Simulation summary

Q: What does optB88-vdW//rev-vdW-DF2 give for the reaction Hf(CH3O)(MeCp)2(CH3)(NH3)* → Hf(CH3O)(MeCp)2(CH3)* + NH3* on Hf/N-terminated HfN(100) (remark: the same calculation in rev-vdW-DF2 missed its lab check; the barrier may be far too high, as the path may not begin at the reactant's lowest pose; only an estimate, as no saddle converged)?
A: The activation barrier relative to the adsorbed reactant is 1.18 eV.